First-principles data

r²SCAN+rVV10 gives Ba$_{40}$ZrBi$_{15}$O$_{16}$ (#139) a mean atomic volume of 34.0 Å3/atom.
DFT-r2SCAN predicts that AgAu$_2$Sc$_2$InO$_6$ (#12) has a mean atomic volume of 14.1 Å3/atom.
r²SCAN+rVV10 gives Ti$_2$MoHg (#225) a mean atomic volume of 16.6 Å3/atom.
r²SCAN+U predicts that rubidium dititanate (#12) has a mean atomic volume of 16.7 Å3/atom.
r²SCAN+rVV10 predicts that Cs$_{14}$O$_3$Te$_2$ (#166) has a mean atomic volume of 58.6 Å3/atom.
r²SCAN+rVV10 gives CdZnS$_2$ (#122) a mean atomic volume of 22.0 Å3/atom.
DFT-PBEsol predicts that Mg7Nb18O36 (Pm) has a mean atomic volume of 11.6 Å3/atom.
DFT-r2SCAN predicts that RbMo26Bi4 (P4/mmm, tetragonal) has a mean atomic volume of 18.8 Å3/atom.
DFT-r2SCAN gives Sr$_4$UON$_4$ (#87) a mean atomic volume of 17.4 Å3/atom.
DFT-HSE06 predicts that BaMg$_3$Ga$_2$Ge$_2$O$_{10}$Cl$_2$ (#5) has a mean atomic volume of 13.8 Å3/atom.
DFT-HSE06 predicts that Ni3Ga2Ge3O12 (C2/m) has a mean atomic volume of 10.2 Å3/atom.
DFT-r2SCAN predicts that Zn3Re4Si5O6N10 (R3m) (no spin) has a mean atomic volume of 9.8 Å3/atom.